Calculated properties

[MACE-MPA-0 (machine-learned potential)] InTaSe2 [P-6m2, #187]: formation energy from the elements = -0.7 eV/atom
[rSCAN] Ni2Y [Fd-3m, #227] (remark: doubtful: it includes the strain energy of another functional's geometry): formation energy from the elements = -0.4 eV/atom